First-principles data

vacancy on an O site near the interface of SiO2 with polar-face 4H-SiC (structure model 3), 5.6 Å into the amorphous SiO2 from interface 1, the Si face, (0001), of 4H-SiC against SiO2, total charge 0, reaction: Si-Si + H2 → Si-H + H-Si / HSE06 + transition-state theory with a kT/h prefactor (remark: one path at one site in one model; may include a change elsewhere in the stack; not checked against measurements) / lg(k_f/s⁻¹), ZPE-corrected, at 125 °C -12.2 / lg(k_f/s⁻¹), ZPE-corrected, at 400 °C -1.7 / log10 of the ZPE-corrected reverse rate constant in s⁻¹ at 125 °C -29.2 / log10 of the ZPE-corrected reverse rate constant in s⁻¹ at 400 °C -11.7
a Ge dangling bond (backed by two Si and one Ge) near the interface of SiO2 on relaxed Si0.5Ge0.5(001), 0.5 Å into the Si0.5Ge0.5 from interface 2, total charge -1, reaction: Ge-H + H in a bond of the channel → bare Ge + H2 / HSE06 + transition-state theory with a kT/h prefactor (remark: one path at one site in one model; the bonds that change differ from those named; may include a change elsewhere in the stack; this method missed its lab check) / lg(k_f/s⁻¹), ZPE-corrected, at 125 °C 1.2 / lg(k_f/s⁻¹), ZPE-corrected, at 400 °C 6.2 / log10 of the ZPE-corrected reverse rate constant in s⁻¹ at 125 °C -5.7 / log10 of the ZPE-corrected reverse rate constant in s⁻¹ at 400 °C 2.1
dangling bond on Si bonded to two O and one Ge, near the interface between SiO2 and the underlying Ge(001), 1.1 Å into the amorphous SiO2 from interface 2, total charge 0, reaction: Si• + H2 → Si-H + H / HSE06 + transition-state theory with a kT/h prefactor (remark: one path at one site in one model; the dangling bond's spin starts on another atom; the bonds that change differ from those named; the released atom ends up bonded, not free; this method missed its lab check) / lg(k_f/s⁻¹), ZPE-corrected, at 125 °C -6.5 / lg(k_f/s⁻¹), ZPE-corrected, at 400 °C 1.7 / log10 of the ZPE-corrected reverse rate constant in s⁻¹ at 125 °C -2.2 / log10 of the ZPE-corrected reverse rate constant in s⁻¹ at 400 °C 4.2
V_O defect in the interface region of a-La2O3 on a-SiO2, 1.5 Å into the amorphous La2O3 from interface 2, total charge +1, reaction: H in the O vacancy → the vacancy + H on a nearby anion / r2SCAN + transition-state theory with a kT/h prefactor (remark: one path at one site in one model; may include a change elsewhere in the stack; a lower spin state wasn't relaxed; not checked against measurements) / lg(k_f/s⁻¹), ZPE-corrected, at 125 °C -20.8 / lg(k_f/s⁻¹), ZPE-corrected, at 400 °C -6.8 / log10 of the ZPE-corrected reverse rate constant in s⁻¹ at 125 °C 7.1 / log10 of the ZPE-corrected reverse rate constant in s⁻¹ at 400 °C 9.7
unsaturated bond on a Si atom bonded to three other Si atoms, close to the interface of HfSiO4 on Si(001), 0.6 Å into the Si from interface 1, the upper (001) face of Si against HfSiO4, total charge 0, reaction: Si-H + HF → Si-F + H2 / RPBE + transition-state theory with a kT/h prefactor (remark: one path at one site in one model; not checked against measurements) / lg(k_f/s⁻¹), ZPE-corrected, at 125 °C 0.2 / lg(k_f/s⁻¹), ZPE-corrected, at 400 °C 5.6 / log10 of the ZPE-corrected reverse rate constant in s⁻¹ at 125 °C -4.9 / log10 of the ZPE-corrected reverse rate constant in s⁻¹ at 400 °C 2.6
near-interface Si dangling-bond defect (two Ge neighbors, one O neighbor) in HfO2/SiO2/strained Si0.75Ge0.25(001) (lattice-matched in plane to Si), 0.4 Å into the Si0.75Ge0.25 from interface 4, the lower (001) face of Si0.75Ge0.25 against SiO2, total charge 0, reaction: Si-H + H2S → Si-SH + H2 / HISS + transition-state theory with a kT/h prefactor (remark: one path at one site in one model; more than one step, with one saddle converged; not checked against measurements) / lg(k_f/s⁻¹), ZPE-corrected, at 125 °C -7.8 / lg(k_f/s⁻¹), ZPE-corrected, at 400 °C 0.9
normal Al–O bond near the Al2O3/Ge interface on the (001) face, 0.9 Å into the amorphous Al2O3 from interface 1, the upper (001) face of Ge against Al2O3, total charge 0, reaction: Al-O + HF → Al-F + H-O / RPBE + transition-state theory with a kT/h prefactor (remark: one path at one site in one model; a route with other bond changes is lower; not checked against measurements) / lg(k_f/s⁻¹), ZPE-corrected, at 125 °C 0.6 / lg(k_f/s⁻¹), ZPE-corrected, at 400 °C 5.9
Si DB backed by three O atoms near the Si(110)/SiO2 interface, 4.3 Å into the amorphous SiO2 from interface 2, total charge 0, reaction: Si-H + HCl → Si-Cl + H2 / r2SCAN + transition-state theory with a kT/h prefactor (remark: one path at one site in one model; the reactants have a lower arrangement; not checked against measurements) / lg(k_f/s⁻¹), ZPE-corrected, at 125 °C 1.2 / lg(k_f/s⁻¹), ZPE-corrected, at 400 °C 6.2